Simulation summary

At the PBEsol level, a (010)-oriented surface of Bi1 Sb1 Sn2 Te5 [Cm, no. 8] (6.2 Å film) shows an IP of 4.32 eV.
According to r2SCAN, a (100)-oriented surface of N5 Ta4 [I4/m, no. 87] (6.8 Å film) has a vacuum work function of 2.90 eV.
According to r2SCAN, a (100)-oriented surface of Ag1 Ga2 La2 [P4/mbm, no. 127] (14.2 Å film) has a computed band gap of 0.00 eV.
According to CAM-B3LYP, N substituting for O (N$_{O}$) in Ba2 Fe1 Nb1 O6 [Fm$\bar{3}$m, no. 225] (1 in 24) (remark: not the ground state) has a computed maximum bandgap in the neighbourhood of the Fermi energy of 3.991 eV, a computed ε(lowest unoccupied) − ε(highest occupied) of 3.991 eV, a total spin moment m$_{s}$ of the cell of 19 μB and a maximum atom-resolved spin moment of 4.198 μB.
At the HSE06 level, Be substituting for Zn (Be$_{Zn}$) in Te1 Zn1 [P6$_{4}$22, no. 181] (1 in 12) shows a substitutional energy of 0.56 eV.
According to HSE06, the (010) surface of In2Ga3N3As2 [Cm] (5.4 Å film) has an IP of 5.60 eV.
At the PBEsol+DMFT level, Ni1 Ta3 V2 [Cmmm, no. 65] shows a max. long-lived d moment (PM state) of 0.347 μB, a max. d-shell μ$_{inst}$ of 1.838 μB and a QP mass enhancement of 1.236.
At the PBEsol level, the (100) surface of KP [P212121] (6.0 Å film) shows an electron affinity χ of 1.77 eV.
At the LDA level, Bi1 Ca1 Hf1 O6 Sr1 [Cm, no. 8] (remark: doubtful: the average over energy may be far from the value at the Fermi level itself, and can even change the other way) shows a density of electronic states g(E) within roughly 0.4 eV on either side of the Fermi level of 0.215 states/eV per atom.
According to HSE06, a (110)-oriented surface of Pd5 Rh1 [P4/mmm, no. 123] (7.7 Å film) (remark: doubtful: it includes the strain energy of another functional's geometry) has a surface energy of 1.68 J/m^2.
At the r2SCAN level, Y2Te3 [Fddd] shows an average volume per atom of 35.4 Å3/atom.
According to r2SCAN, a (100) film of Au1 Cu2 In4 (about 11 Å thick (on the ordered crystal's own axes)) (remark: doubtful) has a density of electronic states g(E) within roughly 0.2 eV on either side of the Fermi level of 0.410 states/eV per atom.
At the PBEsol level, a (110)-oriented surface of Ag2 Ge1 S2 Se1 [Cmc2$_{1}$, no. 36] (12.0 Å film) shows a surface energy of 0.29 J/m^2.
At the BLYP level, W substituting for Sc (W$_{Sc}$) in Heusler ScCu$_{2}$Ga (1 in 8) shows a density of electronic states g(E) within roughly 0.4 eV on either side of the Fermi level of 0.318 states/eV per atom.
At the r2SCAN+SOC level, a (100)-oriented surface of Au5 Hf1 [C2/m, no. 12] (17.6 Å film) shows a vacuum work function of 4.97 eV.
According to EAM (force field), Pt2Ag7 [P-62m] has a C$_{44}$ of 23.70 GPa, a maximum phonon frequency at Γ (simulation cell) of 173.9 cm^-1, an isotropic Poisson ratio (VRH) of 0.365, a polycrystalline longitudinal sound velocity of 3.639 km s⁻¹, a transverse elastic wave velocity in the polycrystal of 1.679 km s⁻¹ and a θ$_{D}$ from the mean sound velocity of 221.3 K.
At the PBEsol level, the (001) surface of La2GaN3 [C2/c] (17.8 Å film) shows an IP of 4.03 eV.
At the PBEsol level, Sb substituting for Al (site 1 of 2) in D022 NbAl3 [I4/mmm] (1 in 27) shows a density of electronic states g(E) within roughly 0.4 eV on either side of the Fermi level of 0.257 states/eV per atom.
According to r2SCAN, the (100) surface of La2Sb [I4/mmm] (6.9 Å film) has a surface energy of 0.86 J/m^2.
At the r2SCAN+SOC level, a (11$\bar{2}$0)-oriented surface of Ca1 La2 P1 [R$\bar{3}$m, no. 166] (4.0 Å film) shows a density of electronic states g(E) within roughly 0.2 eV on either side of the Fermi level of 1.436 states/eV per atom.
According to PET-OMat-S (machine-learned potential), a sheet of Hf3 Se6 Te2 V1 [Pm, no. 6] (1 layer) (remark: doubtful: it includes the strain energy of another functional's geometry) has an E$_{f}$ of -1.02 eV atom⁻¹.
According to vdW-DF2, Cd2 Pb2 S5 Sn1 [R$\bar{3}$m, no. 166] (remark: doubtful: the cells may differ in a second way, such as a distortion that only some of them made, so their differences needn't come from the stated change) has a computed maximum bandgap in the neighbourhood of the Fermi energy of 0.523 eV.
At the HSE06 level, Fe2 Mn2 Ni1 Pd3 [F222, no. 22] shows a computed band gap of 0.00 eV.
At the r2SCAN level, the (110) surface of SrSiAs2 [I-42d] (12.6 Å film) shows a surface energy of 0.56 J/m^2.
According to r2SCAN+D3(BJ)+SOC, Cl substituting for Se (Cl$_{Se}$) (site 1 of 3) in ordered Cd$_{0.2}$Hg$_{0.8}$Se$_{0.6}$Te$_{0.4}$ [C2, no. 5] (1 in 9) (remark: doubtful: it includes the strain energy of another functional's geometry) has a substitutional energy of 0.01 eV.
At the PBEsol level, ordered Mg$_{1.5}$Zn$_{0.5}$In [P4/mmm, no. 123] shows a density of electronic states g(E) within roughly 0.4 eV on either side of the Fermi level of 0.388 states/eV per atom.
At the SCAN+rVV10 level, Cd substituting for Al (site 6 of 10) in AgAl5 [P3m1] (1 in 40) shows a density of electronic states g(E) within roughly 0.4 eV on either side of the Fermi level of 0.353 states/eV per atom.
At the BEEF-vdW level, Au1 Cu2 Ga1 Te4 [Amm2, no. 38] shows a density of electronic states g(E) within roughly 0.4 eV on either side of the Fermi level of 0.455 states/eV per atom.
According to HSE06, a (10$\bar{1}$1)-oriented surface of Cr6 Ge6 Sc1 [P6/mmm, no. 191] (3.8 Å film) has a vacuum work function of 4.64 eV.
At the r2SCAN+D3(BJ) level, N substituting for C (N$_{C}$) (site 4 of 8) in C8 Mo1 Si3 Ta4 [P3m1, no. 156] (1 in 24) shows a substitutional energy of -1.32 eV.
According to OFR2, Sn substituting for Ge (Sn$_{Ge}$) (site 2 of 4) in Ge6 Ta5 V5 [Amm2, no. 38] (1 in 12) (remark: doubtful: it includes the strain energy of another functional's geometry) has a substitutional energy of 1.55 eV.
At the LDA level, a (010)-oriented surface of Al2 Cs2 P2 S1 [C2/m, no. 12] (5.9 Å film) (remark: doubtful: it includes the strain energy of another functional's geometry) shows a surface energy of 0.60 J/m^2.